| formula | space group | theory | result |
|---|---|---|---|
| Sr2Pt2In | C2/c | r2SCAN meta-GGA | width of the hyperbolic range of photon energy 0.00 eV; chroma C* 4; lightness L* 78; redness a* 0.00; yellowness b* 4; least plasma energy over polarisations 2.01 eV |
| rhombohedral As<sub>3</sub>BaCu<sub>3</sub>K<sub>2</sub> | R-3c | r²SCAN+rVV10 | width of the hyperbolic range of photon energy 0.45 eV; chroma C* 9; lightness L* 60; redness a* 9; yellowness b* 1; least plasma energy over polarisations 0.37 eV |
| NaSc4Se5 | R-3m | r²SCAN+rVV10 | width of the hyperbolic range of photon energy 0.00 eV; chroma C* 7; lightness L* 45; redness a* 2; yellowness b* -7; least plasma energy over polarisations 1.39 eV |
| BaAu2As2 | I4/mmm | r2SCAN meta-GGA | width of the hyperbolic range of photon energy 0.00 eV; chroma C* 4; lightness L* 74; redness a* -4; yellowness b* 1; least plasma energy over polarisations 3.04 eV |
| MoIrP | Pnma | r2SCAN meta-GGA | width of the hyperbolic range of photon energy 0.00 eV; chroma C* 5; lightness L* 79; redness a* -2; yellowness b* 4; share of sunlight that a flat surface absorbs 44 % |
| cubic CdInLiMg | F-43m | r2SCAN meta-GGA | width of the hyperbolic range of photon energy 0.00 eV; chroma C* 2; lightness L* 92; redness a* -2; yellowness b* 0.00; least plasma energy over polarisations 5.69 eV |
| tetragonal In<sub>2</sub>Mg<sub>2</sub>Pd | P4/mmm | r²SCAN+rVV10 | width of the hyperbolic range of photon energy 0.00 eV; chroma C* 7; lightness L* 94; redness a* -2; yellowness b* 7; least plasma energy over polarisations 5.66 eV |
| trigonal C<sub>2</sub>HfHg<sub>3</sub>Sc<sub>2</sub> | P-3m1 | r²SCAN+rVV10 | width of the hyperbolic range of photon energy 0.11 eV; chroma C* 1; lightness L* 79; redness a* 1; yellowness b* 0.00; least plasma energy over polarisations 2.22 eV |
| monoclinic Rh<sub>3</sub>Te<sub>4</sub> | C2/m | r2SCAN meta-GGA | width of the hyperbolic range of photon energy 0.00 eV; chroma C* 5; lightness L* 76; redness a* 2; yellowness b* 4; least plasma energy over polarisations 3.05 eV |
| trigonal Bi<sub>2</sub>Te | P-3m1 | r2SCAN meta-GGA | width of the hyperbolic range of photon energy 0.00 eV; chroma C* 5; lightness L* 85; redness a* -2; yellowness b* -5; share of sunlight that a flat surface absorbs 39 % |
| Zr4C2NH | R-3m | r²SCAN+rVV10 | width of the hyperbolic range of photon energy 0.00 eV; chroma C* 1; lightness L* 75; redness a* 1; yellowness b* 0.00; least plasma energy over polarisations 2.72 eV |
| cubic Ge<sub>3</sub>Pt<sub>4</sub>Si<sub>2</sub>Zn<sub>3</sub> | P-43m | r2SCAN meta-GGA | width of the hyperbolic range of photon energy 0.00 eV; chroma C* 20; lightness L* 81; redness a* 5; yellowness b* 19; least plasma energy over polarisations 5.94 eV |
| monoclinic BaGaIn | C2/m | r2SCAN meta-GGA | width of the hyperbolic range of photon energy 0.00 eV; chroma C* 3; lightness L* 81; redness a* 1; yellowness b* -2; least plasma energy over polarisations 1.70 eV |
| trigonal CdIn<sub>2</sub>Sn<sub>2</sub> | P-3m1 | r²SCAN+rVV10 | width of the hyperbolic range of photon energy 0.00 eV; chroma C* 0.00; lightness L* 96; redness a* 0.00; yellowness b* 0.00; least plasma energy over polarisations 7.80 eV |
| Pd2AuBi | Fm-3m | r2SCAN meta-GGA | width of the hyperbolic range of photon energy 0.00 eV; chroma C* 3; lightness L* 79; redness a* 0.00; yellowness b* 3; least plasma energy over polarisations 6.18 eV |